First-principles data

When a freestanding sheet of molybdenum disulfide (MoS<sub>2</sub>) (under +1.2% of biaxial strain in its plane) is calculated with DFT-PBEsol, the a is 3.177 angstrom and the distance between the outermost atomic planes is 3.094 angstrom.
When Cu<sub>5</sub>Ag<sub>3</sub> (I4/mmm, No. 139) is calculated with DFT-r2SCAN, the θ<sub>D</sub> from the mean sound velocity is 298.8 K.
We ran DFT-PBEsol on WRuO<sub>4</sub> (Cmmm, No. 65) and found that its min. optical phonon freq. at Γ (imag. as negative) is 132.3 1/cm.
When the (010) surface of Sc4AlInN6 (C2/m) (4.7 Å film) is calculated with DFT-PBE, the E<sub>vac</sub> − E<sub>F</sub> is 3.2 eV.
We ran DFT-r2SCAN on Al5In3P3As2Sb3 (Pm) and found that its V/N is 26 A^3/atom.
When a LiFe<sub>2</sub>ZnAs<sub>2</sub>(110) slab (Pmma, No. 51) (5.8 Å film) is calculated with DFT-PBEsol (remark: doubtful), the E<sub>vac</sub> − E<sub>F</sub> is 4.5 eV.
When a CoNi(11-20) slab (R-3m, No. 166) (3.7 Å film) is calculated with DFT (LDA) (remark: doubtful), the spin polarization near the Fermi level is -82.35 %.
We ran DFT-r2SCAN on the neutral Nb vacancy (6-fold site) in Nb<sub>3</sub>Ga<sub>2</sub> (P4/mbm, No. 127) (30-atom cell, Ga-rich) and found that its defect formation energy is 2.7 eV.
When a freestanding sheet of copper(I) sulfate (Cu<sub>2</sub>SO<sub>4</sub>) (Fddd, No. 70) (3 layers) is calculated with rVV10, the effective mass of electrons is 0.74 m_e.
When an ordered In<sub>0.8</sub>Al<sub>0.2</sub>P<sub>0.6</sub>Sb<sub>0.4</sub>(010) slab (Cm, No. 8) (4.3 Å film) is calculated with revPBE+D3(BJ) (remark: doubtful: it includes the strain energy of another functional's geometry), the surface energy γ is 0.7 J/m^2.
We ran DFT-PBEsol on the (11-20) surface of ZrTiC2 (R-3m) (6.4 Å film) (remark: doubtful) and found that its average DOS within approximately ±0.2 eV of the Fermi level is 0.211 states/eV per atom.
We ran LAK on a Bi atom occupying a Mo lattice site (Bi_Mo) (site 2 of 2) in WMo2ReS8 (Pmm2, no. 25) (1 out of 4) (remark: doubtful: it includes the strain energy of another functional's geometry) and found that its substitution energy E<sub>sub</sub> is 6.3 eV.
We ran DFT-PBEsol on a neutral Si antisite on the C site in CSi<sub>5</sub> (P-6m2, No. 187) (36-atom cell, C-rich) and found that its defect formation energy is -2.1 eV.
When a Li substitutional on Zn in ScZnAlO<sub>4</sub> (R3m, No. 160) (under -3% of biaxial strain in the (0001) plane (on the ordered crystal's own axes), 1 in 4) is calculated with DFT-PBEsol, the substitution energy E<sub>sub</sub> is 0.7 eV.
We ran PBE0 on an ordered YSc<sub>0.5</sub>In<sub>0.5</sub>N<sub>2</sub>(100) slab (I4/mmm, No. 139) (11.9 Å film) and found that its electron affinity (EA) is 2.4 eV.
When ordered In<sub>0.5</sub>Al<sub>0.5</sub>As<sub>0.5</sub>Sb<sub>0.5</sub> (R3m, No. 160) is calculated with PET-OMAD-S (machine-learned potential), the V/N is 23 A^3/atom.